Simulation summary

formula & space group & system & method & result \\
\hline
tetragonal intermetallic In₈Sn & I4/mmm & (001) surface, 7.5-Å-thick slab & DFT (r2SCAN) & mean NN distance 3.207 angstrom; z_max − z_min of the slab's atomic positions 5.065 angstrom; minimum nearest-neighbour distance 3.140 angstrom \\
Al2PAs & - & (110) film, about 8 Å thick, with Sb for the outermost As & DFT (PBEsol) & mean NN distance 2.376 angstrom; thickness t measured between outermost atomic centres 6.979 angstrom; separation between a replacement atom and the closest atom in the rest of the thin film 2.601 angstrom \\
ZrNiSi & I4/mmm & (100) surface, 11.1 Å film & DFT (r2SCAN) & mean NN distance 2.463 angstrom; z_max − z_min of the slab's atomic positions 9.434 angstrom; minimum nearest-neighbour distance 2.307 angstrom \\
monoclinic intermetallic W₂Mo₂Co & Cm & (010) surface, 9.4-Å-thick slab & DFT (r2SCAN) & mean NN distance 2.566 angstrom; z_max − z_min of the slab's atomic positions 7.591 angstrom; minimum nearest-neighbour distance 2.517 angstrom \\
cubic intermetallic Ir₃Rh & Pm3̄m & (111) surface, 4.4-Å-thick slab & DFT (r2SCAN) & mean NN distance 2.633 angstrom; z_max − z_min of the slab's atomic positions 2.274 angstrom; minimum nearest-neighbour distance 2.617 angstrom \\
hafnium zinc silicide (Hf₂ZnSi) & - & (010) thin film, thickness ≈ 9 Å, indices referred to the ordered cell, Cd substituted for the outermost Zn & DFT (PBEsol) & mean NN distance 2.594 angstrom; thickness t measured between outermost atomic centres 8.543 angstrom; separation between a replacement atom and the closest atom in the rest of the thin film 2.814 angstrom \\
tetragonal intermetallic AuCu₂Zn & I4/mmm & (100) surface, 7.5-Å-thick slab & DFT (r2SCAN) & mean NN distance 2.601 angstrom; z_max − z_min of the slab's atomic positions 5.693 angstrom; minimum nearest-neighbour distance 2.567 angstrom \\
monoclinic Pb₄SSe₃ & C2/m & (010) surface, 8.6-Å-thick slab & DFT (r2SCAN) & mean NN distance 2.812 angstrom; z_max − z_min of the slab's atomic positions 6.546 angstrom; minimum nearest-neighbour distance 2.736 angstrom \\